First-principles data

Calculations on LaZrGe (space group P4/nmm) with DFT-HSE06 (remark: without LO-TO splitting) yield a highest zone-center phonon of 235 cm⁻¹.
Calculations on CaCdAsH (space group P63mc) with DFT-r2SCAN yield a static dielectric constant of 15.7.
Calculations on Al2WHf3 (space group P-3m1) with DFT-r2SCAN yield a formation energy of -0.32 eV per atom.
With DFT-HSE06, we obtain for Si5C3Ge2 (space group I-4m2) (-0.8% biaxial strain in the (001) plane) a density of states within about 0.2 eV of the Fermi level of 0.141 states/eV per atom and a mean in-plane stress, positive in tension of -1.583 GPa.
With DFT-PBEsol, we obtain for BaCaGe4O10 (space group P1) a shear modulus (Hill average) of 54.47 GPa, a Young's modulus (Hill average) of 141.1 GPa, a highest zone-centre vibration of the computed cell of 814.8 cm⁻¹, a Poisson's ratio (Hill average) of 0.296, a longitudinal speed of sound in a polycrystal of 5.892 km/s and a transverse speed of sound in a polycrystal of 3.173 km/s.
Calculations on half-Heusler PtMgSb with PET-OMAD-S (machine-learned potential) yield a longitudinal speed of sound in a polycrystal of 3.928 km/s, a transverse speed of sound in a polycrystal of 1.945 km/s and an elastic Debye temperature of 237.1 K.
With HISS, we obtain for CsPbTlCl6 (space group P312) a calculated smallest direct gap of 3.655 eV.
Calculations on BaPbTe2 (space group R3m) with DFT-PBEsol (remark: without LO-TO splitting) yield a highest zone-center phonon of 108 cm⁻¹.